Calculated properties

Crystal	Space group	Case	Method	Remark	Result
sellaite (magnesium fluoride)	-	hydrogen-on-fluorine substitution, under the most favourable growth conditions for the dopant, Δμ_H = -0.71 eV and Δμ_F = -5.76 eV relative to the elemental phases	r2SCAN with HSE06 band edges	not checked against measurements	defect formation energy of the +2 charge state for EF at the valence band edge -7.56 eV; defect formation energy of the 0 charge state for EF at the valence band edge 0.40 eV; ΔHf (EF = E_VBM + Eg/2) 0.40 eV
β-silicon nitride	-	rhenium-on-silicon substitution, spin magnetic moments of 1 and 0 μB in charge states -2 and -3, respectively	DD-r2SCAN	one charge is never the lowest (negative U); such values missed their lab check	relaxation energy in charge state -2, from the equilibrium geometry of charge state -3 0.86 eV; electron–phonon coupling strength (Huang–Rhys factor) in charge state -2, from the geometry of charge state -3 20; effective vibrational quantum ħΩ at charge -2 along the generalized coordinate Q between charge states -2 and -3 35 meV; relaxation energy in charge state -3, from the equilibrium geometry of charge state -2 0.85 eV; electron–phonon coupling strength (Huang–Rhys factor) in charge state -3, from the geometry of charge state -2 20; effective vibrational quantum ħΩ at charge -3 along the generalized coordinate Q between charge states -2 and -3 35 meV
2H-molybdenum disulfide	P63/mmc	lithium at an interstitial site	r2SCAN+rVV10 with HSE06 band edges + a hydrogenic model with r2SCAN's band mass	a lower state may be missing	charge-state transition level (+1/0) referenced to the VBM 1.39 eV; charge-state transition level (+1/0) under the CBM 0.09 eV
second transition state in the aqueous cleavage of the Si-O bond of Si(C3H7)(OH)2-OSiH3 (a cluster model of a low-k film or a silane's monolayer) by F⁻	-	3 further explicit waters, etchant at 1 mol/L, associative path; at this point: Si-O breaks	ωB97M-V/SMD//B3LYP-D4	-	Si(central)–O(leaving) Wiberg index 0.23; IAO-derived charge of the silicon center 1.83 e; IAO-derived partial atomic charge on the O being displaced -1.03 e
AbC/AcB structure of antiparallel (AP) bilayer SnS2	-	notation starts at the bottom, capitals mark anions, charge added by symmetric dual gating, carriers thermalized at 300 K, structure kept fixed	r2SCAN+rVV10	not checked against measurements; rough if the carriers fill a light pocket	Fermi energy minus valence-band-edge energy at a sheet hole density of 3×10¹³ cm⁻² 15 meV; Fermi energy minus valence-band-edge energy at a sheet hole density of 1×10¹³ cm⁻² 47 meV; Fermi energy minus valence-band-edge energy at a sheet hole density of 0.3×10¹³ cm⁻² 79 meV; Fermi level relative to the conduction band minimum at an electron density of 0.3×10¹³ cm⁻² -38 meV; Fermi level relative to the conduction band minimum at an electron density of 1×10¹³ cm⁻² 2 meV; Fermi level relative to the conduction band minimum at an electron density of 3×10¹³ cm⁻² 55 meV
interstitially incorporated Cu in amorphous LaAlO3	-	+1 charge state, Fermi level at the middle of the gap, averaged over supercells using the most stable site in each	PBEsol on r2SCAN geometries	not checked against measurements; a learned potential made the glass	solution energy with respect to elemental bulk Cu 0.93 eV; solution energy relative to a free Cu atom -3.15 eV
amorphous In-Ga-Zn oxide (In:Ga:Zn = 2:1:1)	-	O atom (neighbours Ga at 1.87 Å (which has 5 O), In at 2.09 Å (4 O), In at 2.19 Å (5 O); 1.52 Å from the defect) at an O vacancy (charge +2; the missing O was bonded to 2 In, 1 Ga and 1 Zn; nearest metals In at 2.1 Å, Zn at 2.4 Å, Ga at 2.4 Å, In at 2.7 Å and In at 3.5 Å)	r2SCAN ΔSCF	not checked against measurements; a learned potential made the glass; the structure isn't a minimum in HSE06; without the cell's charged background, about 0.2 eV higher per unit of positive charge	ΔEB(O 1s) with respect to the pristine-film O average 0.63 eV
gaseous Co(CO)(NO)	-	name: carbonyl(nitrosyl)cobalt	r2SCAN-D4//ωB97X-D3(BJ)	not a one-electron transition, so may not be a spectrum's first strong band	ionisation energy (vertical) 7.78 eV
one rhodium atom incorporated on the nickel sublattice of NiSi at 0.5 Å below the Ni/Si-terminated (111) face	-	cell edges b₀ < a₀ < c₀	rev-vdW-DF2	this method missed its lab check on pure metals	E_sub (Rh from Rh(s), Ni to FM Ni(s)) -0.37 eV; energy of segregation from the corresponding site 4.0 Å deep to this site (negative if favorable) 0.08 eV
the reaction Al(CH3CH(CH2)CH3)3Cl* + TiCpCl2* → Al(CH3CH(CH2)CH3)2Cl* + Ti(CH3CH(CH2)CH3)CpCl2* on Al-terminated Al3Ti(110)	-	-	r2SCAN+rVV10//rev-vdW-DF2	the same calculation in rev-vdW-DF2 missed its lab check; may include the slab's own magnetism; further bonds break past the saddle	activation barrier with respect to the separately adsorbed reactants 1.87 eV
hexagonal Ta3AlC2	P63/mmc	-	RPBE	not checked against measurements	G/A (ballistic) across (0001) 0.0870 ×10¹⁵ S/m²; G/A (ballistic) across (10-10) 0.106 ×10¹⁵ S/m²; G/A (ballistic) across (11-20) 0.107 ×10¹⁵ S/m²; G/A (ballistic) across (10-11) 0.106 ×10¹⁵ S/m²; ⟨G/A⟩ in the ballistic limit, averaged over all plane normals 0.101 ×10¹⁵ S/m²
pair of neutral B and K atoms in vacuum	-	lowest state found, E_int/Vnn, with Vnn the nuclear repulsion energy	scalar-relativistic r2SCAN	not checked against measurements	screening function at an interatomic distance of 2.2 Å -0.00104
amorphous mixed oxide of indium, gallium and zinc in the atomic proportions 4:2:3	-	Zn atom (bonded to 4 O at 1.91 to 2.08 Å), pristine, quenched model 5	HSE06 on r2SCAN geometries	such values missed their lab check; a learned potential made the glass	⁶⁷Zn quadrupole coupling constant (C_Q) -20.1 MHz
cubic tungsten (W)	Im-3m	Cu solute atom at the (110) surface, unreconstructed vicinal (5 4 -1) surface, steps along [1-11], terrace width 11.6 Å, one Cu per 8.2 Å of step length, Cu adatom attached to the step	DFT-PBEsol	converged only to about 0.04 eV	WF shift vs. the pristine surface -0.03 eV
amorphous In-Ga-Zn oxide (In:Ga:Zn = 5:1:6)	-	O atom (bonded to 1 In and 3 Zn at 1.96 to 2.34 Å), defect-free, quenched sample 3	r2SCAN with semicore states	such values missed their lab check; a learned potential made the glass	NQCC C_Q for ¹⁷O -1.96 MHz
aqueous-phase scission of the gallium–nitrogen bond in Ga(OH)2(H2O)-NHGa(OH)2(H2O) (a molecular model for GaN) by HBr	-	3 additional explicit water molecules, 1 M preassociated etchant, incoming ligand binds to the metal first	ωB97M-V/C-PCM//B3LYP-D4	this method missed its lab check; includes the metal's uptake of water; the metal may hold too few waters; forms with a further bridge, which can be much lower, were left out	Gibbs free energy of association of the separated reactants into the reactant complex at 25 °C -28.0 kJ/mol; G(TS1) − G(separated reactants) for Ga–Br formation at 25 °C -22.3 kJ/mol; intermediate free energy referenced to the free reactants (bond not yet broken, entering group other than water bonded to the metal, 25 °C) -47.4 kJ/mol; Gibbs energy at 25 °C of the second transition state, where the gallium–nitrogen bond breaks, referenced to infinitely separated reactants -5.8 kJ/mol; Gibbs free energy change from the separated reactants to the product complex at 25 °C -68.6 kJ/mol
amorphous InGaZnO4 of low density (5.24 g/cm³)	-	O atom (neighbours Ga at 1.89 Å (which has 4 O), In at 2.25 Å (5 O), In at 2.29 Å (5 O), In at 2.36 Å (5 O); 2.66 Å from the defect) at an O vacancy (charge +2; the missing O was bonded to 1 In, 1 Ga and 1 Zn; nearest metals In at 2.2 Å, Zn at 2.7 Å, Ga at 2.8 Å, Zn at 3.0 Å and Zn at 3.2 Å)	LAK ΔSCF on r2SCAN geometries	not checked against measurements; a learned potential made the glass; without the cell's charged background, about 0.2 eV higher per unit of positive charge	ΔEB(O 1s) with respect to the pristine-film O average 0.41 eV
H2Se adsorbed on the clean Rh(111) surface	-	undissociated, 1.01 molecules/nm²	vdW-DF2	at best metastable, as a reacted form is lower in r2SCAN+rVV10	minimum Se-Rh distance between adsorbate Se and surface Rh 2.54 angstrom
substrate-free film of 6 cation layers cut parallel to (10-10) from a wurtzite-type AlN crystal (P63mc)	-	2×1 surface unit cell, area 31 Å², NH3 adsorbed on both sides, 1 on each	r2SCAN+rVV10	not checked against measurements	mean metal–ligand bond distance ⟨d⟩ in metal layer 1 numbered from the surface and averaged over the two faces 1.889 angstrom; mean metal–ligand bond distance ⟨d⟩ in metal layer 2 numbered from the surface and averaged over the two faces 1.889 angstrom; mean metal–ligand bond distance ⟨d⟩ in metal layer 3 numbered from the surface and averaged over the two faces 1.888 angstrom
5-layer stack of WSe2 in AbA CaC BcB CaC AcA stacking	-	stacking written from the bottom layer up, anion sites capitalized	HSE06 on r2SCAN+rVV10 geometries	not checked against measurements	energy of the conduction band bottom at 0.53 of the Γ-to-K line with the top-side vacuum level set to zero -3.615 eV; fraction of the CBM probability density in layer 1 from the bottom 5 %; fraction of the CBM probability density in layer 2 from the bottom 20 %; fraction of the CBM probability density in layer 3 from the bottom 37 %; fraction of the CBM probability density in layer 4 from the bottom 27 %; fraction of the CBM probability density in layer 5 from the bottom 11 %
pair of neutral S and La atoms in vacuum	-	lowest state found, E_int/Vnn, with Vnn the nuclear repulsion energy	scalar-relativistic r2SCAN	not checked against measurements; r2SCAN's free La atom has a configuration that isn't the lowest in CCSD(T)	screening function at an interatomic distance of 1 Å 0.0122; screening function at an interatomic distance of 1.1 Å 0.00905; screening function at an interatomic distance of 1.2 Å 0.00654; screening function at an interatomic distance of 1.3 Å 0.00460; screening function at an interatomic distance of 1.4 Å 0.00315; screening function at an interatomic distance of 1.5 Å 0.00204
gaseous PdBr	-	name: palladium monobromide	binary-encounter-Bethe (BEB) theory on Hartree-Fock orbitals with an ωB97M-V threshold	not checked against measurements; its ionization threshold is unsure; Hartree-Fock's electronic state may differ from DFT's	total ionization cross section at an incident electron energy of 70 eV 10.1 Å²; total ionization cross section at an incident electron energy of 100 eV 9.61 Å²; total ionization cross section at an incident electron energy of 200 eV 7.57 Å²; total ionization cross section at an incident electron energy of 500 eV 4.48 Å²; total ionization cross section at an incident electron energy of 1000 eV 2.73 Å²
amorphous indium-gallium oxide (1:1 In:Ga)	-	In atom (with a share of the trapped electrons; neighbours O at 2.08, 2.10 and 2.10 Å; nearest metal In at 2.83 Å; 3.16 Å from the defect) at an O vacancy holding one H (charge -1; as H on metal; the missing O was bonded to 2 In and 1 Ga; nearest metals Ga at 1.7 Å, In at 2.3 Å, In at 2.4 Å, Ga at 3.1 Å and In at 3.2 Å)	DFT (r2SCAN)	not checked against measurements; a learned potential made the glass; metals trap two of the electrons, and in HSE06 such forms are almost never as stable as charge +1; without the cell's charged background, about 0.2 eV higher per unit of positive charge; with the core hole its sign may differ	initial-state chemical shift of the In 1s binding energy from its mean in the defect-free film 0.22 eV; change in the atom's initial-state In 1s binding energy on introducing the defect 0.13 eV
O-transfer step from adsorbed CH3C(N)NC(CH2)O to the Cu(111) surface, CH3C(N)NC(CH2)O* → CH3C(N)NCCH2* + O*	-	-	r2SCAN+rVV10//rev-vdW-DF2	the same calculation in rev-vdW-DF2 missed its lab check	energy barrier for the surface reaction from the adsorbed initial state 1.48 eV